Calculated properties

## rocksalt MnO
PBEsol results
remark: not the ground state
net magnetization: 2.3 μB/atom

## SrF2, slab cut parallel to the (110) plane, approx. thickness 8 Å, Pb instead of the outermost Sr
PBE results
calculated band gap: 4.4 eV

## monoclinic Ag2CO3, (001)-oriented surface, d_slab = 14.8 Å
HSE06@PBE results
calculated band gap: 2.2 eV
measured: bulk Ag2CO3 (monoclinic, P21/m): band gap = 2.5 eV

## ScCoSn (space group #69)
PBEsol results
bulk modulus: 111 GPa

## α-LiGaO2, (11-20)-oriented surface, d_slab = 7.3 Å
WC results
E_vac − E_CBM: 3.4 eV

## ordered Si0.5Ge0.5 (space group #119), In-for-Si substitution (next to 2 Ge and 2 Si), 1 out of 15
SCAN results
remark: doubtful: it includes the strain energy of another functional's geometry
energy of substitution: 0.9 eV

## HfTaSn2S8 (space group #10), free-standing 2D crystal, 2 ML
rev-vdW-DF2 results
work function φ: 6.1 eV

## NbS2 (space group #194), free-standing 2D crystal, 2 ML
PBE+D3(BJ) results
work function φ: 6.1 eV

## CoNiSi4 (space group #123), Ag-for-Ni substitution, 1 out of 4
PBE results
DOS near EF (about ±0.4 eV): 0.210 states/eV per atom

## gamma-SnF2 (space group #92), (001)-oriented surface, d_slab = 10.2 Å
PBE0@PBE results
ionization potential (IP): 6.6 eV

## InAlAsSb (space group #160), (11-20)-oriented surface, d_slab = 4.3 Å
PBE+D3 results
remark: doubtful: it includes the strain energy of another functional's geometry
surface energy σ: 0.6 J m⁻²

## CNH6F (space group #160), free-standing 2D crystal, 2 ML
PBEsol+D3(BJ) results
cleaving energy: 0.5 J m⁻²

## CrTe, slab cut parallel to the (10-10) plane, approx. thickness 10 Å, S instead of the outermost Te
LDA (VWN) results
DOS near EF (about ±0.2 eV): 0.732 states/eV per atom
spin polarisation of the electronic states near the Fermi level: 36.88 %
maximum spin magnetic moment on a single atom: 3.440 Bohr magnetons

## Na3As-type Na3Sb, (10-10)-oriented surface, d_slab = 9.2 Å
MACE-MPA-0+D3(BJ) (machine-learned potential) results
surface energy σ: 0.8 J m⁻²

## YSc2N3 (space group P-3m1), (10-10) surface, 11.2 Å film
PET-OMat-S (machine-learned potential) results
surface energy σ: 2.6 J m⁻²

## anti-NiAs-type NbN, (11-20)-oriented surface, d_slab = 4.5 Å
PBE results
surface energy σ: 2.5 J m⁻²

## ZnInGaTe4 (space group #82)
PBE results
transverse acoustic velocity vT in polycrystalline form: 1.723 km s⁻¹
Debye characteristic temperature from elastic data: 177.1 K

## tetragonal AgI, free-standing 2D crystal, 2 ML
PBE+D3(BJ) results
cleaving energy: 0.3 J m⁻²

## CsCd4As3 (space group #166), neutral As monovacancy (4-fold site), supercell of 32 atoms
LDA results
DOS near EF (about ±0.4 eV): 0.131 states/eV per atom

## Na2S (space group #225), (110)-oriented surface, d_slab = 11.3 Å
MACE-MPA-0+D3(BJ) (machine-learned potential) results
surface energy σ: 0.6 J m⁻²

## RbCuTiN2 (space group #115)
HSE06 results
calculated band gap: 1.9 eV

## NiCu2 (space group #225), Al-for-Ni substitution, 1 out of 8
r2SCAN results
energy of substitution: -0.8 eV

## TiTaCo2Si2 (space group #31)
PBE results
DOS near EF (about ±0.4 eV): 0.633 states/eV per atom

## NaCrSe2 (space group R-3m)
PBEsol results
lattice constant a: 3.717 Å
c: 20.21 Å
density: 4.797 g/cc
mean distance to the closest neighbouring atom: 2.636 Å
shortest nearest-neighbor distance: 2.530 Å
measured: a = 3.732, c = 20.396 Å (F5_1)

## ScNi2Si2 (space group #139), (100)-oriented surface, d_slab = 3.8 Å
PBE results
work function φ: 4.5 eV

## LaSbTe (space group #67), (110) biaxial strain ε∥ = +0.8%, ordered-cell indexing
PBE results
remark: doubtful
DOS near EF (about ±0.4 eV): 0.223 states/eV per atom

## TiMoCN (space group #156), F-for-C substitution (site 2 of 2), 1 out of 8
LDA results
DOS near EF (about ±0.4 eV): 0.492 states/eV per atom

## wurtzite BP, Ga-for-B substitution, 1 out of 18
MS2 results
calculated largest spacing between adjacent energy levels near the Fermi level: 1.471 eV
calculated energy of the lowest unoccupied state relative to the highest occupied state: 1.471 eV
measured: undoped BP (adamantine, F-43m): band gap = 2.0 eV (300 K)

## TiWO5 (space group #31)
PBE results
atomic volume: 13 Å^3/atom

## 1T-TiSSe, free-standing 2D crystal, 2 ML
r²SCAN+SOC results
work function φ: 5.6 eV

## Hf4SSe7 (space group P1), Te substituting for Se (site 5 of 7), 1 in 14
PBE+D3(BJ) results
lattice constant a: 3.718 Å
b: 6.439 Å
c: 12.76 Å
⟨d⟩ from the doped site to its 3 NNs: 2.876 Å
relative variation of the volume per atom: 1.622 %

## ZrTiO4 (space group Pmn21), (100) surface, 3.9 Å film
optB88-vdW results
remark: doubtful: it includes the strain energy of another functional's geometry
surface energy σ: 0.5 J m⁻²